DFT results

rev-vdW-DF2 gives a single Mn adatom on α-cristobalite SiO2(101) with 2.4 OSiMe3 and 2.4 OH per nm² (not reacted with the substrate) (remark: the same calculation in r2SCAN+rVV10 missed its lab check; an atom lies within the surface) an adsorption energy relative to the isolated gas-phase atom (positive = exothermic) of 0.29 eV.
PBEsol gives a Nb monomer on Ta(110) (not reacted with the substrate) (remark: the same calculation in r2SCAN+rVV10 missed its lab check; the program warned about an electronic state) an adsorption energy relative to the isolated gas-phase atom (positive = exothermic) of 6.50 eV.
HSE06+D3(BJ)//r²SCAN+rVV10 predicts that a single Pd adatom on bare Ge(100), with buckled dimers (p(2×2)) (including any reaction with the surface) (remark: the same calculation in r2SCAN+rVV10 missed its lab check; an atom lies within the surface; it reacts with the surface, and a lower structure may well be missing) has an adsorption energy relative to the isolated gas-phase atom (positive = exothermic) of 3.81 eV.
PBEsol predicts that a single Pt adatom on Mo(110), with half a layer of O in threefold hollows (2×1) (including any reaction with the surface) (remark: the same calculation in r2SCAN+rVV10 missed its lab check; may include a change of the surface itself; it reacts with the surface, and a lower structure may well be missing; the program warned about an electronic state) has an adsorption energy relative to the isolated gas-phase atom (positive = exothermic) of 5.99 eV.
HSE06+D3(BJ)//r²SCAN+rVV10 gives an isolated Re adatom on hydroxylated α-Al2O3(0001) with 15.3 bridging OH per nm² (not reacted with the substrate) (remark: the same calculation in r2SCAN+rVV10 missed its lab check) an adsorption energy relative to the isolated gas-phase atom (positive = exothermic) of 0.82 eV.
HSE06+D3(BJ)//r²SCAN+rVV10 gives a single Mg adatom on 4H-SiC(0001), with one H on each top Si atom (not reacted with the substrate) (remark: the same calculation in r2SCAN+rVV10 missed its lab check) an adsorption energy relative to the isolated gas-phase atom (positive = exothermic) of 0.26 eV.
r²SCAN+rVV10 predicts that a single Bi adatom on bare CoSi2(111), ending in a Si-Co-Si trilayer (not reacted with the substrate) (remark: this method missed its lab check) has an adsorption energy relative to the isolated gas-phase atom (positive = exothermic) of 3.80 eV.
r²SCAN+rVV10 gives a single Pt atom adsorbed on monolayer MoTe2 (not reacted with the substrate) (remark: this method missed its lab check) an adsorption energy relative to the isolated gas-phase atom (positive = exothermic) of 3.61 eV.
HSE06+D3(BJ)//r²SCAN+rVV10 gives a single Sb adatom on hydroxylated monoclinic HfO2(-111), with 2.3 terminal OH and 2.3 bridging OH per nm² (not reacted with the substrate) (remark: the same calculation in r2SCAN+rVV10 missed its lab check) an adsorption energy relative to the isolated gas-phase atom (positive = exothermic) of 1.06 eV.
PBEsol predicts that a lone niobium adatom on otherwise adsorbate-free β-Mo2N(001) (not reacted with the substrate) (remark: the same calculation in r2SCAN+rVV10 missed its lab check; the program warned about an electronic state) has an adsorption energy relative to the isolated gas-phase atom (positive = exothermic) of 6.09 eV.
HSE06+D3(BJ)//r²SCAN+rVV10 predicts that the Ti adatom on single-layer 1T-PtSe2 (including reactions with the surface) (remark: the same calculation in r2SCAN+rVV10 missed its lab check; an atom lies within the surface; it reacts with the surface, and a lower structure may well be missing) has an adsorption energy relative to the isolated gas-phase atom (positive = exothermic) of 5.50 eV.
rev-vdW-DF2 gives a single Sn adatom on monolayer h-BN (unreacted with the surface) (remark: the same calculation in r2SCAN+rVV10 missed its lab check; the program warned about an electronic state) an adsorption energy relative to the isolated gas-phase atom (positive = exothermic) of 0.52 eV.
RPBE gives a Sb monomer on bare RuO2(110) (not reacted with the substrate) (remark: the same calculation in r2SCAN+rVV10 missed its lab check; the slab's magnetism may be an artefact) an adsorption energy relative to the isolated gas-phase atom (positive = exothermic) of 2.03 eV.
RPBE predicts that a Nb monomer on Pt(111) (not reacted with the substrate) (remark: the same calculation in r2SCAN+rVV10 missed its lab check) has an adsorption energy relative to the isolated gas-phase atom (positive = exothermic) of 6.52 eV.
r²SCAN+rVV10 predicts that a single In adatom on bare C54-TiSi2(001) (not reacted with the substrate) (remark: this method missed its lab check; rests on an intact structure that is metastable against reacting with the surface; the thin slab distorts; the surface is metastable, as it has a lower form) has an adsorption energy relative to the isolated gas-phase atom (positive = exothermic) of 2.57 eV.
RPBE gives a single Sn_ad on W(110) + 0.5 ML O (2×1 adlayer in 3-fold hollows) (not reacted with the substrate) (remark: the same calculation in r2SCAN+rVV10 missed its lab check) an adsorption energy relative to the isolated gas-phase atom (positive = exothermic) of 2.83 eV.